At the r²SCAN+rVV10 level, SbAs3Te6 (No. 11) shows a calculated VBM–CBM gap of 0.4 eV.
According to r²SCAN+rVV10, Be3TeSe2 (No. 44) has a crystallographic density Dx of 4.61 g/cm^3, a decomposition energy ΔEd (compound minus competing phases) of 29 meV/atom and a cohesive energy (E_coh) of 4.01 eV atom⁻¹.
According to r2SCAN, MgZn3 (P63/mmc) has a crystallographic density Dx of 5.90 g/cm^3, a decomposition energy ΔEd (compound minus competing phases) of 67 meV/atom, a cohesive energy (E_coh) of 1.59 eV atom⁻¹ and a Fermi-level density of states of 0.23 per eV per atom.
According to r²SCAN+rVV10, Na2LiBa4AgTe4F4 (110) (No. 16) has a surface energy of 0.7 J/m2.